Simulation summary

compound  space group  functional  remark  Δρ$_0$ per at.% excess Rh, Si-vacancy-compensated, dilute limit [uOhm cm]
orthorhombic rhodium monosilicide  Pnma  RPBE + defect scattering theory  not checked against measurements; this defect holds the excess only below a site fraction of about 5e-07 at 400 °C; only the initial slope, as a whole at.% may add far less  604